DFT results

At the r²SCAN level, N on O's site with added F near the interface of amorphous SiO2 on amorphous InGaZnO4 (model 2) (3.5 Å into the amorphous InGaZnO4 from interface 1) (remark: one site in one model; includes a wider rearrangement of the stack; not checked against measurements) shows a binding energy (positive if bound) relative to interstitial F 7.0 Å into the amorphous InGaZnO4 (Fermi level at the CBM of amorphous InGaZnO4) of -0.21 eV. According to harmonic transition-state theory on RPBE//rev-vdW-DF2, the reaction RhO(CH2CHCH2)* → RhO* + CH2CHCH2* on Rh(111) has a log10 of the forward rate constant in s⁻¹ (200 °C) of 2.5, a log10 of the forward rate constant in s⁻¹ (300 °C) of 4.2, a log10 of the forward rate constant in s⁻¹ (400 °C) of 5.4 and a log10 of the backward rate constant in s⁻¹ (300 °C, per site at unit coverages) of 10.3. At the ωB97M-V//r2SCAN+rVV10 level, the reaction SiH4 → SiH3* + H* on a-HfO2 (6.7 OH/nm²) (1.19 nm² supercell) (remark: not checked against measurements; one patch of a glass that a learned potential made; other bonds change too) shows a reaction energy (from the separated reactants to the adsorbed products) of 0.38 eV. According to r2SCAN-D4//ωB97X-D3(BJ), the gas-phase reaction Hf(CH3)2Cp2 + SiCl(OSiH3)3 → Hf(CH3)Cp2Cl + Si(CH3)(OSiH3)3 (second reactant: a molecular model of a chloride; surface modeled: silica) (remark: not checked against measurements) has a reaction enthalpy at 298 K of -114.8 kJ/mol. According to rev-vdW-DF2, an ordered monolayer of the thiol C12H10S (R-SH → RS* + H*, R = biphenyl-4-yl, H* on a surface anion) on pristine anatase TiO2(101) (5.17 molecules per square nanometre, with 2 in the computational cell) (remark: this kind of calculation missed its lab check; such tilts were far too large) has a mean tilt of the tails from the surface normal of 13 degrees. At the HSE06 on r2SCAN+rVV10 geometries level, a freestanding (110)-oriented tetragonal Hf0.5Zr0.5O2 (P42/nmc) thin film with a thickness of 6 cation layers (indices based on a 3.6 × 3.6 × 5.2 Å unit cell, layered Hf/Zr ordering, 4 adsorbed H2O per face, 26 Å² surface cell) (remark: not checked against measurements; some molecules are loosely bound and turn easily; sensitive to the arrangement of H) shows a magnitude of the difference between its faces' vacuum levels of 0.01 eV and a change in ionisation energy from the bare film (from the bulk band edge, mean of both faces) of -1.46 eV. According to RPBE//rev-vdW-DF2, the reaction Si2H6* → 2 SiH3* on Si-terminated tetragonal MoSi2(112) precovered with 16.9 Si per nm² (surface cell area 1.24 nm²) (remark: the layer has a lower arrangement that the search missed; the surface itself rearranges; counts from the reactant's rearranged layer) has an energy of the transition state relative to the gas-phase reactant of 1.20 eV and an energy of the transition state less that on the clean surface, both relative to the gas of 0.26 eV. According to HSE06 on r2SCAN geometries, an O atom (neighbours Zn at 2.00 Å (which has 4 O), In at 2.17 Å (6 O), In at 2.17 Å (5 O), In at 2.20 Å (5 O); 2.75 Å from the defect) at an O vacancy (charge +2; the missing O was bonded to 3 In and 1 Zn; nearest metals In at 2.3 Å, In at 2.3 Å, Zn at 2.6 Å, In at 2.6 Å and In at 3.7 Å) in amorphous In-Ga-Zn oxide (In:Ga:Zn = 5:1:3) (remark: such values missed their lab check; a learned potential made the glass) has a quadrupole coupling C_Q of ¹⁷O of -1.91 MHz and a field-gradient asymmetry η of 0.48. According to PBEsol, V on Mo's site at the 1/2⟨111⟩ 71° mixed dislocation in molybdenum (Im-3m, no. 229) (b = 1/2⟨111⟩, line direction ⟨111⟩, slip plane (110), defect spacing of 8.1 Å along the line) has a distance from V to its nearest atom (at the core) of 2.39 Å, a Löwdin charge of V (at the core) of 0.27 e, a distance of its best site from the core's centre of 1.3 Å and an excess Voronoi volume of its best site in the clean core of -3.4 %. At the binary-encounter-Bethe (BEB) theory on Hartree-Fock orbitals with an ωB97M-V threshold level, gaseous SiCl(NH3) (name: amminechlorosilicon) (remark: not checked against measurements) shows a total electron-impact ionization cross section at 50 eV of 10.7 Å², a total electron-impact ionization cross section at 70 eV of 10.7 Å², a total electron-impact ionization cross section at 100 eV of 9.97 Å², a total electron-impact ionization cross section at 200 eV of 7.45 Å², a total electron-impact ionization cross section at 500 eV of 4.19 Å² and a total electron-impact ionization cross section at 1000 eV of 2.49 Å². At the HSE06 on r2SCAN geometries level, an O atom (bonded to 1 In and 2 Ga; 2.87 Å from the defect) at an O vacancy holding one H (charge +1; as H on metal; the missing O was bonded to 2 In and 1 Ga; nearest metals Ga at 1.5 Å, In at 2.2 Å, In at 2.7 Å, Ga at 3.5 Å and Ga at 3.6 Å) in amorphous InGaZnO4 quenched at 270 K/ps (remark: such values missed their lab check; a learned potential made the glass) shows a quadrupole coupling C_Q of ¹⁷O of 5.90 MHz. At the r2SCAN+rVV10 level, the band of the antisymmetric deformation of CH3 bonded to N (mixed with the antisymmetric deformation of CH3 bonded to C; scissor of CH2 bonded to C and N; 6 modes per cell) at the reacting site after the step N-H* + Hf(NEtMe)4 → N-Hf(NEtMe)3* + HNEtMe on β-phase Si3N4 (0001) surface with areal densities of 6.0 NH2/nm² and 6.0 NH/nm² (cell area 1.5 nm²) (remark: such values missed their lab check in r2SCAN+rVV10; the product may have lower forms) shows a harmonic wavenumber (intensity-weighted mean) of 1477 cm-1 and a harmonic wavenumber with D in place of H of 1064 cm-1.